Simulation summary

[r²SCAN+rVV10] LaInSnBi (space group Pmmm): mean Bader basin volume (La) = 23.4 Å³, mean Bader basin volume (In) = 26.8 Å³, mean Bader basin volume (Sn) = 30.2 Å³, mean Bader basin volume (Bi) = 32.8 Å³
[r2SCAN] LiPr2(CN2)2F3 (space group C2/c): mean Bader basin volume (Li) = 3.5 Å³, mean Bader basin volume (Pr) = 16.3 Å³, mean Bader basin volume (C) = 5.9 Å³, mean Bader basin volume (N) = 15.6 Å³, mean Bader basin volume (F) = 12.6 Å³
[r2SCAN] CeCuSi (space group P63/mmc): mean Bader basin volume (Ce) = 21.1 Å³, mean Bader basin volume (Cu) = 17.2 Å³, mean Bader basin volume (Si) = 23.1 Å³
[r²SCAN+rVV10] Sr3Y3MgS8 (space group R-3m): mean Bader basin volume (Sr) = 18.5 Å³, mean Bader basin volume (Y) = 14.8 Å³, mean Bader basin volume (Mg) = 6.0 Å³, mean Bader basin volume (S) = 32.7 Å³
[r2SCAN] SrY4Rh5 (space group P4/mmm): mean Bader basin volume (Sr) = 18.1 Å³, mean Bader basin volume (Y) = 14.5 Å³, mean Bader basin volume (Rh) = 26.0 Å³
[r2SCAN] GaOF (space group P21/c): mean Bader basin volume (Ga) = 7.8 Å³, mean Bader basin volume (O) = 14.1 Å³, mean Bader basin volume (F) = 13.3 Å³
[r²SCAN+rVV10] C16H11Cl2NOS (space group P-1): mean Bader basin volume (C) = 10.1 Å³, mean Bader basin volume (H) = 6.0 Å³, mean Bader basin volume (O) = 17.8 Å³, mean Bader basin volume (N) = 13.7 Å³, mean Bader basin volume (S) = 25.7 Å³, mean Bader basin volume (Cl) = 29.7 Å³
[r²SCAN+rVV10] C12H14Cl8N2Sb2 (space group P-1): mean Bader basin volume (N) = 10.7 Å³, mean Bader basin volume (H) = 6.1 Å³, mean Bader basin volume (Sb) = 20.5 Å³, mean Bader basin volume (C) = 10.6 Å³, mean Bader basin volume (Cl) = 32.6 Å³
[r²SCAN+rVV10] SrHf4Se8 (space group R-3m): mean Bader basin volume (Sr) = 19.5 Å³, mean Bader basin volume (Hf) = 13.5 Å³, mean Bader basin volume (Se) = 34.4 Å³
[r2SCAN] BaAuScS3 (space group P21/m): mean Bader basin volume (Ba) = 25.7 Å³, mean Bader basin volume (Au) = 20.9 Å³, mean Bader basin volume (Sc) = 10.3 Å³, mean Bader basin volume (S) = 27.5 Å³
[r²SCAN+rVV10] KPb2YBr8 (space group P2/m): mean Bader basin volume (K) = 21.1 Å³, mean Bader basin volume (Pb) = 25.9 Å³, mean Bader basin volume (Y) = 14.9 Å³, mean Bader basin volume (Br) = 41.5 Å³
[r²SCAN+rVV10] Tl3YSb2S6 (space group C2/m): mean Bader basin volume (Tl) = 29.2 Å³, mean Bader basin volume (Y) = 14.7 Å³, mean Bader basin volume (Sb) = 20.1 Å³, mean Bader basin volume (S) = 27.5 Å³
[r2SCAN] ScNb2Fe9 (space group R-3m): mean Bader basin volume (Sc) = 10.9 Å³, mean Bader basin volume (Nb) = 15.3 Å³, mean Bader basin volume (Fe) = 13.5 Å³
[r2SCAN] Gd3ScO (space group Pm-3m): mean Bader basin volume (Gd) = 27.2 Å³, mean Bader basin volume (Sc) = 24.8 Å³, mean Bader basin volume (O) = 12.7 Å³
[r2SCAN] K4RuO5 (space group C2): mean Bader basin volume (K) = 20.5 Å³, mean Bader basin volume (Ru) = 11.2 Å³, mean Bader basin volume (O) = 17.2 Å³
[r2SCAN] Ca3Pt2Zn2As4 (space group P-3m1): mean Bader basin volume (Ca) = 13.8 Å³, mean Bader basin volume (Pt) = 26.8 Å³, mean Bader basin volume (Zn) = 15.4 Å³, mean Bader basin volume (As) = 27.0 Å³
[r²SCAN+U] YCrTaO6 (space group P-31c): mean Bader basin volume (Y) = 12.7 Å³, mean Bader basin volume (Cr) = 6.7 Å³, mean Bader basin volume (Ta) = 8.9 Å³, mean Bader basin volume (O) = 13.5 Å³
[r2SCAN] Zn5Ga3 (space group I-4m2): mean Bader basin volume (Zn) = 14.6 Å³, mean Bader basin volume (Ga) = 16.8 Å³
[r2SCAN] Y3Ni2Cu (space group P4/mmm): mean Bader basin volume (Y) = 16.0 Å³, mean Bader basin volume (Ni) = 23.1 Å³, mean Bader basin volume (Cu) = 23.7 Å³
[r2SCAN] YRh2Zn3 (space group Cmcm): mean Bader basin volume (Y) = 15.9 Å³, mean Bader basin volume (Rh) = 20.4 Å³, mean Bader basin volume (Zn) = 14.9 Å³
[r2SCAN] Zr2(PO4)2(SO4) (space group Pc): mean Bader basin volume (Zr) = 10.1 Å³, mean Bader basin volume (P) = 2.8 Å³, mean Bader basin volume (S) = 3.4 Å³, mean Bader basin volume (O) = 17.3 Å³
[r2SCAN] Mg8PdPt2 (space group Immm): mean Bader basin volume (Mg) = 6.9 Å³, mean Bader basin volume (Pd) = 48.7 Å³, mean Bader basin volume (Pt) = 48.1 Å³
[r²SCAN+rVV10] C20H26CoF8N4O10 (space group P-1): mean Bader basin volume (N) = 11.2 Å³, mean Bader basin volume (H) = 5.3 Å³, mean Bader basin volume (Co) = 9.3 Å³, mean Bader basin volume (C) = 7.5 Å³, mean Bader basin volume (O) = 16.2 Å³, mean Bader basin volume (F) = 14.6 Å³
[r²SCAN+U] Ca5Cu2Rh2O12 (space group P1): mean Bader basin volume (Ca) = 11.6 Å³, mean Bader basin volume (Cu) = 11.2 Å³, mean Bader basin volume (Rh) = 9.9 Å³, mean Bader basin volume (O) = 13.6 Å³
[r2SCAN] CaNi4Ir (space group Cmmm): mean Bader basin volume (Ca) = 12.2 Å³, mean Bader basin volume (Ni) = 12.9 Å³, mean Bader basin volume (Ir) = 20.9 Å³
[r2SCAN] KNiPaS3 (space group Cmcm): mean Bader basin volume (K) = 20.8 Å³, mean Bader basin volume (Ni) = 13.2 Å³, mean Bader basin volume (Pa) = 18.7 Å³, mean Bader basin volume (S) = 28.2 Å³
[r2SCAN] HfTiZn6 (space group P4/mmm): mean Bader basin volume (Hf) = 14.8 Å³, mean Bader basin volume (Ti) = 11.2 Å³, mean Bader basin volume (Zn) = 16.1 Å³
[r2SCAN] SrHfF6 (space group Cmme): mean Bader basin volume (Sr) = 16.6 Å³, mean Bader basin volume (Hf) = 9.2 Å³, mean Bader basin volume (F) = 13.8 Å³
[r²SCAN+rVV10] MgCd3Te4 (space group I-42m): mean Bader basin volume (Mg) = 7.6 Å³, mean Bader basin volume (Cd) = 24.5 Å³, mean Bader basin volume (Te) = 48.3 Å³
[r2SCAN] CaBiO2Cl (space group P21/m): mean Bader basin volume (Ca) = 12.6 Å³, mean Bader basin volume (Bi) = 23.3 Å³, mean Bader basin volume (O) = 15.1 Å³, mean Bader basin volume (Cl) = 32.8 Å³
[r2SCAN] Pu2Tc2Ge2C (space group C2/m): mean Bader basin volume (Pu) = 20.7 Å³, mean Bader basin volume (Tc) = 17.4 Å³, mean Bader basin volume (Ge) = 19.5 Å³, mean Bader basin volume (C) = 11.9 Å³
[r²SCAN+rVV10] K2BaMgSb2 (space group Pmc21): mean Bader basin volume (K) = 24.5 Å³, mean Bader basin volume (Ba) = 30.1 Å³, mean Bader basin volume (Mg) = 9.6 Å³, mean Bader basin volume (Sb) = 61.8 Å³